At the transition-state theory on optB88-vdW//r²SCAN+rVV10 level, the reaction MoCl5 → MoCl5* (between the inhibitors) at a full inhibitor layer of ethanol (bound by EtOH → C2H5O* + ½ H2; 6.7 per nm²), less one molecule per cell, on bare W(110) (1.48 nm² cell, gas at 10 Pa) (remark: not checked against measurements; each molecule is taken to wait as the bound ion; from a constrained structure, not a true saddle; the adsorbed precursor is ionized, so this holds only at about one per cell; the inhibitors move aside, over an unknown barrier; the reference layer relaxed to a lower form; the top may be a constrained point on the way into the layer; with estimated vibrations) shows a log10 of the net rate per site in s⁻¹ at 250 °C, for this reaction in the absence of competing ones of 3.7, a log10 of the net rate per site in s⁻¹ at 400 °C, for this reaction in the absence of competing ones of 4.1 and a log10 of the net rate per site in s⁻¹ at 550 °C, for this reaction in the absence of competing ones of 4.0.

At the transition-state theory on rev-vdW-DF2//r²SCAN+rVV10 level, the reaction Ru(tmm)(CO)3 → Ru(tmm)(CO)2* + CO* (Ru(tmm)(CO)3 = tricarbonyl(trimethylenemethane)ruthenium) at a full inhibitor layer of trimethylamine (bound by NMe3 → C3H8N* + ½ H2; 3.2 per nm²) on clean Ru(0001) (1.57 nm² cell, gas at 10 Pa) (remark: not checked against measurements; from a constrained structure, not a true saddle; other bonds change too; the inhibitors move aside, over an unknown barrier; the top may be a constrained point on the way into the layer; with estimated vibrations) shows a log10 of the net rate per site in s⁻¹ at 150 °C, for this reaction in the absence of competing ones of -12.1, a log10 of the net rate per site in s⁻¹ at 250 °C, for this reaction in the absence of competing ones of -10.0 and a log10 of the net rate per site in s⁻¹ at 350 °C, for this reaction in the absence of competing ones of -8.5.

According to transition-state theory on ωB97M-V//r²SCAN+rVV10, the reaction Hf(OtBu)4 → Hf(OtBu)3* + OtBu* (Hf(OtBu)4 = tetrakis(tert-butoxo)hafnium) on amorphous Al<sub>2</sub>O<sub>3</sub> surface with an OH density of 7.2 nm⁻² (2.22 nm² cell, gas at 10 Pa) (remark: r2SCAN+rVV10 missed its lab check on sticking probabilities; includes a surface proton's move; one patch of a glass that a learned potential made; other bonds change too; the product can fall back, so it assumes a further step that takes 1 s; the saddle may be that of another motion; the slab has a lower form; with estimated vibrations) has a log10 of the net rate per site in s⁻¹ at 150 °C, for this reaction in the absence of competing ones of -1.3, a log10 of the net rate per site in s⁻¹ at 250 °C, for this reaction in the absence of competing ones of -0.8, a log10 of the net rate per site in s⁻¹ at 350 °C, for this reaction in the absence of competing ones of -2.9 and a log10 of the net rate per site in s⁻¹ at 450 °C, for this reaction in the absence of competing ones of -5.2.

At the transition-state theory on optB88-vdW//r²SCAN+rVV10 level, the reaction RuO4 → RuO4 (which only trades O with the surface, and is left with no bond to it) on amorphous SiO<sub>2</sub> slab terminated by 4.1 F per nm² (1.45 nm² cell, gas at 10 Pa) (remark: r2SCAN+rVV10 missed its lab check on sticking probabilities; a product has no bond to the surface, and might desorb; one patch of a glass that a learned potential made; other bonds change too; the slab has a lower form; with estimated vibrations) shows a log10 of the net rate per site in s⁻¹ at 150 °C, for this reaction in the absence of competing ones of -21.9, a log10 of the net rate per site in s⁻¹ at 250 °C, for this reaction in the absence of competing ones of -17.7, a log10 of the net rate per site in s⁻¹ at 350 °C, for this reaction in the absence of competing ones of -14.8 and a log10 of the net rate per site in s⁻¹ at 450 °C, for this reaction in the absence of competing ones of -12.7.

According to transition-state theory on rev-vdW-DF2//r²SCAN+rVV10, the reaction Ru(EtCp)2 → Ru(EtCp)* + EtCp* (Ru(EtCp)2 = bis(ethylcyclopentadienyl)ruthenium) at a full inhibitor layer of butylphosphonic acid (bound by BuPO3H2 → PC4H10O3* + ½ H2; 5.9 per nm²) on clean Mo(110) (1.54 nm² cell, gas at 10 Pa) (remark: not checked against measurements; a structure isn't fully relaxed; a surface atom is drawn up, over an unknown barrier; from a constrained structure, not a true saddle; its electronic state is in doubt; the final products' energy is unknown; with estimated vibrations) has a log10 of the net rate per site in s⁻¹ at 150 °C, for this reaction in the absence of competing ones of -107.3, a log10 of the net rate per site in s⁻¹ at 250 °C, for this reaction in the absence of competing ones of -87.1 and a log10 of the net rate per site in s⁻¹ at 350 °C, for this reaction in the absence of competing ones of -73.3.

According to transition-state theory on rev-vdW-DF2//r²SCAN+rVV10, the reaction Mo(NMe2)4 → MoC8H24N4* (in which the surface's N-Si bond parts; Mo(NMe2)4 = tetrakis(dimethylamido)molybdenum) on amorphous Si<sub>3</sub>N<sub>4</sub>, surface groups: 4.3 NH<sub>2</sub>/nm² + 4.3 NH/nm² (1.16 nm² cell, gas at 10 Pa) (remark: this method missed its lab check on sticking probabilities; a structure isn't fully relaxed; its edge-sharing tetrahedra may be unusually reactive; one patch of a glass that a learned potential made; other bonds change too; the adsorbed and transition states count from slightly different forms of the surface; the slab has a lower form; with estimated vibrations) has a log10 of the net rate per site in s⁻¹ at 150 °C, for this reaction in the absence of competing ones of -13.0, a log10 of the net rate per site in s⁻¹ at 250 °C, for this reaction in the absence of competing ones of -11.1, a log10 of the net rate per site in s⁻¹ at 350 °C, for this reaction in the absence of competing ones of -9.7 and a log10 of the net rate per site in s⁻¹ at 450 °C, for this reaction in the absence of competing ones of -8.9.

According to transition-state theory on r²SCAN+rVV10, the reaction Ru(chd)(CO)3 → Ru(chd)(CO)2* + CO* (Ru(chd)(CO)3 = tricarbonyl(1,3-cyclohexadiene)ruthenium) on clean Cu(111) (0.88 nm² cell, gas at 10 Pa) (remark: this method missed its lab check on sticking probabilities; a lower, reacted state exists; the product can fall back, so it assumes a further step that takes 1 s; with estimated vibrations) has a log10 of the net rate per site in s⁻¹ at 150 °C, for this reaction in the absence of competing ones of 4.2, a log10 of the net rate per site in s⁻¹ at 250 °C, for this reaction in the absence of competing ones of 3.9, a log10 of the net rate per site in s⁻¹ at 350 °C, for this reaction in the absence of competing ones of 1.6 and a log10 of the net rate per site in s⁻¹ at 450 °C, for this reaction in the absence of competing ones of -0.3.

At the transition-state theory on rev-vdW-DF2//r²SCAN+rVV10 level, the reaction [C4H12NSi]* + Mo(NMe2)4 → NMe2* + [C4H12NSi]Mo(NMe2)3* (Mo(NMe2)4 = tetrakis(dimethylamido)molybdenum) at a full inhibitor layer of bis(dimethylamino)dimethylsilane (bound by SiMe2(NMe2)2 → SiC4H12N* + C2H6N*; 1.1 per nm²), less one molecule per cell, on bare TiN(100) (1.78 nm² cell, gas at 10 Pa) (remark: not checked against measurements; from a constrained structure, not a true saddle; the final products' energy is unknown; with estimated vibrations) shows a log10 of the net rate per site in s⁻¹ at 150 °C, for this reaction in the absence of competing ones of -55.8, a log10 of the net rate per site in s⁻¹ at 250 °C, for this reaction in the absence of competing ones of -42.7 and a log10 of the net rate per site in s⁻¹ at 350 °C, for this reaction in the absence of competing ones of -33.8.